barium niobium sulfide (Ba3Nb2S7) in I4/mmm, no. 139
functional: r2SCAN meta-GGA
Wulff shape elongation: 1
flatness of the Wulff polyhedron: 1.23
dominant facet family's share of the equilibrium crystal shape (ECS) area: 46 %
mean specific surface energy of the Wulff polyhedron: 0.45 J/m^2
E_f of a 5 nm nanoparticle: -1.746 eV per atom
sphericity of the equilibrium crystal shape: 0.87

Cd2InBi5 in Cm
functional: RPBE
remark: on (20−1)
RPBE electric double-layer capacitance: 17.1 μF/cm²
E_pzc from RPBE: -0.94 V

nickel aluminum silicide (Ni6AlSi) in Fm-3m, no. 225, (111) surface, slab: large
functional: r2SCAN meta-GGA
hydrogen adsorption energy calculated with the r²SCAN functional: -0.92 eV
sulfur adsorption energy calculated with the r²SCAN functional: -2.14 eV
hydrogen adsorption energy minus sulfur adsorption energy with the r2SCAN meta-GGA functional: 1.22 eV

bismuth magnesium sulfide (Bi2MgS4) in Fd-3m, no. 227
functional: r2SCAN+rVV10
bulk modulus B: 63 GPa

K3SbSeS3 in R3c, no. 161
functional: r2SCAN meta-GGA
crystal density: 2.83 g cm⁻³
E_compound − E_competing phases: 0 meV/atom
cohesive energy: 3.12 eV per atom

calcium chromium oxide (CaCrO4) in I4_1/amd, no. 141, (100) surface
functional: r2SCAN+rVV10
χ (semilocal DFT): 5.31 eV
VBM depth below vacuum (semi-local functional): 7.88 eV

ScHfGe4 in Amm2, (100) surface
functional: r2SCAN meta-GGA
surface energy γ: 1.3 J/m^2

CuAu-ordered InGaP2 in P-4m2
functional: r2SCAN+rVV10
shear modulus: 43 GPa
Young's modulus (Y): 110 GPa

wurtz-stannite Cu2MgSiSe4, (010) surface
functional: the study of adsorption in HSE06+D4 (starting from r2SCAN's structures)
ΔE_O* (HSE06+D4): 0.92 eV
ΔE_S* (HSE06+D4): 0.86 eV
oxygen adsorption energy minus sulfur adsorption energy using HSE06 with the D4 dispersion correction: 0.055 eV

monoclinic Ga2O3
functional: r2SCAN meta-GGA
bulk modulus B: 182 GPa
observed: bulk modulus = 185 GPa (β, Voigt average from measured single-crystal stiffnesses)

RuIr2Si2 in P-6m2
functional: r2SCAN meta-GGA
volume: 15 Å^3/atom

copper indium aluminum telluride (Cu2InAlTe4) in I-4, no. 82, Pt dopant on a Cu site
functional: the study of a defect (r2SCAN+rVV10, along one configuration coordinate)
defect luminescence FWHM at 300 K: 0.14 eV

Nb2AlB6 in P6/mmm, (0001) surface
functional: r2SCAN meta-GGA
surface energy γ: 1.3 J/m^2

lithium nickel tin oxide (Li2NiSnO4) in P2/m, no. 10
functional: r2SCAN+U
remark: the crystal is unstable
energy cost of O2 loss: 4.61 eV per molecule

gallium tin oxide (Ga4SnO8) in C2/m, no. 12, Li in an interstitial position
functional: the study of a defect (r2SCAN, against HSE06's band edges)
ΔH_f of the defect at E_F = E_VBM + E_g/2 in its most favorable growth limit: -0.65 eV
energy to form the interstitial from its elemental reservoir at a mid-gap Fermi level: -3.27 eV

iron molybdenum sulfide (FeMo7S16) in P-6m2, no. 187
functional: r2SCAN+rVV10
calculated energy gap: 0.0 eV